DFT results

Sc2Cu4Ni2Ge (C2/m) by SevenNet-0 (machine-learned potential) → formation energy -0.4 eV per atom
AgPb2ClBr4 (C2/m) by DFT-r2SCAN → formation energy -1.1 eV per atom